{"compound": "ZnCuPdCa", "space_group": "No. 160", "system": "Sr on the Ca site (Sr(Ca)), 1/8 substitution", "method": "r2SCAN", "density of states within about 0.4 eV of the Fermi level [states/eV per atom]": 0.394}
{"compound": "Cu7Zn", "space_group": "Fm-3m", "system": "neutral C interstitial, 32-atom cell", "method": "PBEsol", "density of states within about 0.4 eV of the Fermi level [states/eV per atom]": 0.300}
{"compound": "GaInCu6", "space_group": "No. 187", "system": "Pd on the Cu site (Pd(Cu)) (site 1 of 2), 1/36 substitution", "method": "GAM", "density of states within about 0.4 eV of the Fermi level [states/eV per atom]": 0.290}
{"compound": "C15 TaV2", "space_group": "Fd-3m", "system": "Cd substituting for V, 1 in 16", "method": "MS-B86bl", "density of states within about 0.4 eV of the Fermi level [states/eV per atom]": 0.909}
{"compound": "BaRh6Ge4", "space_group": "P-6m2", "system": "neutral Ge vacancy (10-fold site), 33-atom cell", "method": "HSE12s", "density of states within about 0.4 eV of the Fermi level [states/eV per atom]": 0.399}
{"compound": "Hf4ZrTiN6", "space_group": "P-1", "method": "HISS", "density of states within about 0.4 eV of the Fermi level [states/eV per atom]": 0.277}
{"compound": "cubic Laves phase Co2Ti", "system": "Nb on the Co site (Nb(Co)), 1/16 substitution", "method": "HSE06", "density of states within about 0.4 eV of the Fermi level [states/eV per atom]": 0.834}
{"compound": "Nb4GeC2Sb", "space_group": "No. 187", "system": "Al on the Ge site (Al(Ge)), 1/4 substitution", "method": "r2SCAN", "density of states within about 0.4 eV of the Fermi level [states/eV per atom]": 0.450}